{"compound": "AgCu11Al4", "space_group": "P-4m2", "system": "+1% biaxial strain in the (001) plane", "method": "GGA-PBE", "strain normal to the (001) plane [%]": -1.440}
{"compound": "Ba2TiMoO6 (barium titanium molybdenum oxide)", "space_group": "P4/mmm", "system": "biaxially strained by -1% in the (001) plane", "method": "GGA-PBE", "strain normal to the (001) plane [%]": 0.811}
{"compound": "Ba2SrTi3O9 (barium strontium titanium oxide)", "space_group": "P4mm", "system": "biaxially strained by -1.6% in the (001) plane", "method": "GGA-PBE", "strain normal to the (001) plane [%]": 3.254}
{"compound": "CaAgCoAs2", "space_group": "I-4m2", "system": "-1% biaxial strain in the (001) plane", "method": "GGA-PBE", "strain normal to the (001) plane [%]": 1.806}
{"compound": "ordered Ba0.5Ca0.5TiO3", "space_group": "P4/mmm", "system": "biaxially strained by +0.5% in the (001) plane", "method": "GGA-PBEsol", "strain normal to the (001) plane [%]": -0.303}
{"compound": "ordered AlP0.8As0.2", "space_group": "I-4", "system": "biaxially strained by -3% in the (001) plane", "method": "GGA-PBEsol", "strain normal to the (001) plane [%]": 2.988}
{"compound": "Ge2Si", "space_group": "I-4m2", "system": "biaxially strained by -1% in the (001) plane", "method": "r²SCAN", "strain normal to the (001) plane [%]": 0.714}
{"compound": "ordered Sc0.5Al0.5N", "space_group": "I41/amd", "system": "biaxially strained by +1.6% in the (001) plane", "method": "GGA-PBEsol", "strain normal to the (001) plane [%]": -0.911}